Simulation summary

| Formula | System | Method | Remark | (+/-) CTL below the CBM [eV] |
|---|---|---|---|---|
| F_O in low-density a-InGaZnO₄ (5.24 g/cm³) | O site originally coordinated by two Ga at 1.86 and 1.90 Å and two Zn at 2.03 and 2.27 Å | r2SCAN | a learned potential made the glass; not checked against measurements; one site in one model; the ion has left its site, so it's more like an interstitial near a neutral vacancy | -0.49 |